First-principles data

Task: estimate the r2SCAN+rVV10 result for L21 Co<sub>2</sub>FeGe (remark: doubtful).
Answer: spin polarization near E<sub>F</sub> 25.60 %

Q: What does r²SCAN give for a (0001)-oriented surface of Ni<sub>3</sub>Co<sub>4</sub> (No. 176) (9.9-Å-thick slab) (remark: doubtful)?
A: The spin polarization near E<sub>F</sub> is -77.39 %.

Q: What does PBEsol give for Fe<sub>5</sub>Cr<sub>3</sub>Mn<sub>3</sub>Si<sub>5</sub> (No. 160) (remark: doubtful)?
A: The spin polarization near E<sub>F</sub> is 51.04 %, the G<sub>H</sub> is 101.3 GPa, the Young's modulus (Voigt–Reuss–Hill average) is 264.6 GPa, the frequency of the highest optical mode at Γ in the computed cell is 414.1 cm⁻¹, the largest atomic spin magnetic moment is 2.284 Bohr magnetons and the alloy formation enthalpy from the Pm-3m parent compounds Mn<sub>3</sub>Fe<sub>8</sub>Si<sub>5</sub> and Mn<sub>3</sub>Cr<sub>8</sub>Si<sub>5</sub> is -22.81 meV per atom.

Task: estimate the BLYP result for Ni3In (P63/mmc) (remark: doubtful: the average over energy may be far from the value at the Fermi level itself, and can even change the other way).
Answer: spin polarization near E<sub>F</sub> -19.38 %

Task: estimate the r²SCAN result for the (110) surface of MnNi2Ga3 (P4/mmm) (7.7 Å film).
Answer: spin polarization near E<sub>F</sub> -7.44 % and largest atomic spin magnetic moment 3.962 Bohr magnetons

Q: What does r²SCAN give for vanadium replacing niobium (6-fold site) in Nb<sub>3</sub>CaO<sub>6</sub> (No. 71) (1 of 12 replaced) (remark: doubtful)?
A: The spin polarization near E<sub>F</sub> is 37.98 % and the total spin magnetic moment of the cell is 3.917 Bohr magnetons.

Task: estimate the r2SCAN+rVV10 result for a (11-20)-oriented surface of Al<sub>2</sub>Cu<sub>3</sub>Co<sub>2</sub> (No. 160) (6.5-Å-thick slab) (remark: doubtful).
Answer: spin polarization near E<sub>F</sub> -30.00 %

Q: What does PBEsol give for In<sub>4</sub>MnCaSe<sub>8</sub> (No. 160)?
A: The spin polarization near E<sub>F</sub> is 48.96 % and the largest atomic spin magnetic moment is 4.162 Bohr magnetons.